Ag3BiSe4 (Pmm2, no. 25) was studied in HSE06, where its calculated band gap equals 0.00 eV.